Simulation summary

r²SCAN predicts that PtSi (I4/mcm) has an imaginary part of the interband dielectric function at 3 eV of 16 and an imaginary part of the interband dielectric function at 5 eV of 8.0. r²SCAN predicts that Ba2PdCuAl4 (Amm2) has a formation energy of -0.48 eV per atom.